Simulation summary

Formula & Theory & Length of the breaking B-F bond in the transition state [angstrom] & Absolute value of the transition-state imaginary frequency, frozen slab [cm-1] & net Bader charge of the adsorbate at the transition state [e] & Zero-point energy correction to the forward activation energy [eV] \\
\hline
BHF(ads) → BH(ads) + F(ads) on the Ir(100) surface & rev-vdW-DF2 & 2.05 & 247 & -0.19 & -0.02 \\